Simulation summary

1. free-standing monolayer 1T-ZrS2: G₀W₀@r2SCAN theoretical E$_{gap}$ 2.77 eV
2. molybdenum silicide (MoSi$_{2}$) [I4/mmm], vacancy-assisted Ni migration, Mo sublattice, paired with V_Mo, rich limits at the elemental references or the onset of spontaneous vacancy formation, other compounds not considered: PBEsol on r2SCAN geometries (remark: the same calculation in r2SCAN missed its lab check; may not be converged with the cell's size; an upper bound; diffusion in real samples may be far faster) activation energy of diffusion with equilibrium vacancies, Mo-rich 9.68 eV, activation energy of diffusion with equilibrium vacancies, Si-rich 7.87 eV
3. amorphous Ga-Zn-O with Ga:Zn = 1:1, O atom (neighbours Ga at 1.87 Å (which has 4 O), Ga at 1.89 Å (3 O), Ga at 1.93 Å (4 O); 2.81 Å from the defect) at an O vacancy (charge +1; the missing O was bonded to 2 Ga and 1 Zn; nearest metals Ga at 1.8 Å, Zn at 2.1 Å, Ga at 2.6 Å, Zn at 3.2 Å and Ga at 3.5 Å): HSE06 on r2SCAN geometries (remark: a learned potential made the glass; this form is never the stable one in HSE06) s-projected atomic spin population (PAW sphere) 0.007 electrons, p component of the local spin magnetization in the PAW sphere 0.038 electrons
4. trigonal YOF, Zn atom occupying an Y lattice site ($\mathrm{Zn_{Y}}$): HSE06 (remark: this charge state isn't settled) nearest-neighbour Zn–O distance, charge state -1 2.03 Å, zinc displacement from the lattice site in the -1 charge state 0.46 Å, nearest-neighbour Zn–O distance, charge state -3 2.53 Å, zinc displacement from the lattice site in the -3 charge state 0.02 Å
5. rupture of the Si–N linkage upon HF$_{2}$⁻ attack on Si(NH$_{2}$)$_{2}$F–NHSiH$_{3}$ (a molecular model of silicon nitride) in aqueous media, associative pathway, second alternative to the lowest one located, 3 additional explicit waters, etchant concentration 1 mol/L: ωB97M-V/SMD//B3LYP-D4 (remark: this method missed its lab check; ωB97M-V's Si-N barriers are far below those from measured etch rates) Gibbs free energy of activation ΔG‡ at 25 °C for the greatest climb from the reactants or any previously reached minimum 68.0 kJ mol⁻¹
6. InGaZnO$_{4}$ with an amorphous structure, O atom (bonded to 2 In and 2 Ga; 2.54 Å from the defect) at an O vacancy (charge +2; the missing O was bonded to 1 In, 1 Ga and 1 Zn; nearest metals Ga at 2.3 Å, In at 2.5 Å, Zn at 2.7 Å, Ga at 2.7 Å and Ga at 3.2 Å): HSE06 on r2SCAN geometries (remark: such values missed their lab check; a learned potential made the glass) ¹⁷O QCC (C_Q) 4.47 MHz
7. RuOF$_{3}$ adsorbed on the Ru (0001) facet: r2SCAN+rVV10//rev-vdW-DF2 (remark: the same calculation in rev-vdW-DF2 missed its lab check on binding energies) Gibbs adsorption energy within the harmonic approximation at 200 °C and 10 Pa -3.64 eV, Gibbs adsorption energy within the harmonic approximation at 300 °C and 10 Pa -3.34 eV, Gibbs adsorption energy within the harmonic approximation at 400 °C and 10 Pa -3.05 eV
8. β-Si$_{3}$N$_{4}$ [P6$_{3}$/m], Pd at an interstitial site ($\mathrm{Pd_{i}}$), Δμ$_{i}$ = 0 for all elements, relative to the elemental phases: HSE06 (remark: a lower state may be missing; a hybrid suits this metal reservoir poorly; not checked against measurements) midgap formation energy 2.45 eV, preferred defect charge q with the electron chemical potential at mid-gap 0.00 e, formation energy E$_{f}$ of the defect with charge +2 for a Fermi level at the top of the valence band 0.36 eV, formation energy E$_{f}$ of the defect with charge +1 for a Fermi level at the top of the valence band 0.71 eV, formation energy E$_{f}$ of the defect with charge 0 for a Fermi level at the top of the valence band 2.45 eV, formation energy E$_{f}$ of the defect with charge -2 for a Fermi level at the top of the valence band 12.65 eV